We ran hybrid DFT (HSE06) on interstitial H in BaSi4O9 [P321] and found that its E(+1/−1) - E_VBM is 4.22 eV and its E_CBM - E(+1/−1) is 2.23 eV.

When the (010) Y₆Ir₂O surface [P2₁/c] (terminated by 2 Y over Ir) is calculated with DFT (r2SCAN), the direction-averaged surface stress (tensile positive) is 1.1 N/m.

We ran DFT (r2SCAN) on the (110) surface of Nb21S8 [I4/m] (ending in half a plane of Nb over Nb and S) and found that its specific surface energy is 1.7 J/m2.

When the (0001) ZrNiAl surface [P-62m] (terminated by Ni₂Al₃ over Zr₃Ni) is calculated with DFT (r2SCAN), the E_vac − EF is 4.4 eV.

When Li replacing Cd in K₃Cd₂SbO₆ [C2/m] is calculated with r2SCAN with HSE06 band edges (remark: further charges may be stable), the 0–0 transition energy for electron capture starting from charge state 0 is 2.33 eV, the Franck–Condon shift for electron capture at charge 0 is 1.06 eV, the average vibrational quantum for electron capture by a centre of charge 0 is 51 meV, the lower-bound Huang-Rhys factor for capture of an electron by the defect with charge 0 is 20.7, the classical barrier for nonradiative electron capture in the 0 charge state is 0.39 eV and the luminescence peak if a centre of charge 0 captures an electron radiatively is 1.28 eV.

We ran DFT (r2SCAN) on the (100) ScMgGa₂ surface [P4/mmm] (terminated by ScGa over MgGa) and found that its E_vac − EF is 3.7 eV.

When a K self-interstitial in K₂(OH)Br [P2₁/m] (in the growth that favours it most) is calculated with r2SCAN with HSE06 band edges, the E_f(q = +1, EF = E_VBM) is -2.61 eV and the E_f(q = 0, EF = E_VBM) is 2.38 eV.

When interstitial O in BaAl2O(BO3)2 [R32] is calculated with r2SCAN with HSE06 band edges, the number of unpaired spins in charge state +1 is 1, the number of unpaired spins in charge state 0 is 0.00, the number of unpaired spins in charge state -1 is 1 and the number of unpaired spins in charge state -2 is 0.00.